Computed values

## bixbyite indium sesquioxide, substitutional Si impurity at the In site complexed with a substitutional N impurity at the O site, charge +3, spin 1/2, on the In site with 6 O at a mean 2.19 Å, about C1 symmetry, nucleus: In with 6 O at 2.11 to 2.35 Å, 3.22 Å from the atom with the most spin
DD-PBE0 on HSE06 geometries results
¹¹⁵In nuclear quadrupole coupling constant: 234 MHz
net spin within the atom's Voronoi cell: 0.006 electrons